Calculated properties

[r²SCAN+rVV10] bare RuAl(110) surface, surface Ru atom (bonded to 6 Al and 4 Ru, and to 3 C and Ru of the adsorbate; 0.4 Å above the adsorbate-free surface's top heavy atom) beside intact adsorbed Ru(EtCp)2, surface coverage 1.00 nm⁻² (remark: partly dissociated, with a bond stretched by over 18%; at best metastable, as a reacted form is lower): Ru–Ru(adsorbate) bond length = 3.04 angstrom